Calculated properties

According to RS-DDH+SOC, Pb2Sn2HgS5 [Cm] (+1.5% biaxial strain in the (010) plane, other dimensions held) has a calculated bandgap energy of 0.86 eV.

At the DFT-HSE06 level, ScAl3N4 [P3m1] shows a calculated minimum direct band gap of 4.235 eV.

At the WC level, Cu$_3$VS$_3$Se [R3m] (+0.75% uniaxial strain along [11-20]) shows a cell volume per atom of 19.8 A^3/atom.

According to HSE12, Al$_3$Y [Pm$\bar{3}$m] (on the lattice of Mg3Y) has a calculated bandgap energy of 0.00 eV.

At the DFT-PBEsol level, KNO2 [Cm] shows a min. optical phonon freq. at Γ (imag. as negative) of 94.52 cm⁻¹.

According to DFT-r2SCAN, Sc$_2$SSe$_2$ [Immm] has a unit cell dimension a of 3.738 Å, a b-axis lattice constant of 5.403 Å, a c lattice constant of 11.53 Å, a density ρ of 3.994 g cm⁻³ and an avg. NN distance r$_{NN}$ of 2.633 Å.

At the PET-OMat-S (machine-learned potential) level, Sr3Zn3BiAs2H3 [R3] (at 5 GPa) shows a min. optical phonon freq. at Γ (imag. as negative) of 70.61 cm⁻¹.

At the r2SCAN+rVV10 level, TiRh2Ge2 [I4/mmm] (+2% biaxial strain in the (001) plane) shows a calculated bandgap energy of 0.00 eV.

According to DFT-r2SCAN, pyroxene-type BiGaO$_3$ (+0.75% biaxial strain in the (010) plane) has a min. optical phonon freq. at Γ (imag. as negative) of 16.30 cm⁻¹, a mean clamped-ion dielectric constant of 4.751 and a n$_∞$ (orientational average) of 2.180.

According to r2SCAN+SOC, LaHfCu2 [P4/mmm] has a N(E) within ~0.2 eV of E$_F$ of 0.954 states/eV per atom and an average Fermi velocity of 3.629 10⁵ m/s.

At the PET-OMat-S (machine-learned potential) level, InBSb$_2$ [P$\bar{4}$m2] (+2% uniaxial strain along [100]) shows a cell volume per atom of 26.6 A^3/atom.

According to DFT-r2SCAN, HfMoN2 [Pmmn] has a N(E) within ~0.2 eV of E$_F$ of 0.507 states/eV per atom.

At the PET-MAD-S 1.6 (machine-learned potential) level, GaAl2N2As [Cm] shows a cell volume per atom of 13.8 A^3/atom.

According to DFT-PBEsol, BeAl$_2$Te$_3$Se [P1] has a ΔH$_f$ of -0.47 eV/atom.

At the MACE-MPA-0 (machine-learned potential) level, silicon [Ia$\bar{3}$] (+3% uniaxial strain along [001], other dimensions held) shows a min. optical phonon freq. at Γ (imag. as negative) of 118.8 cm⁻¹.

At the DFT-PBEsol level, CsRbBr2 [P-6m2] (1 + 1 superlattice) shows a cell volume per atom of 42.9 A^3/atom.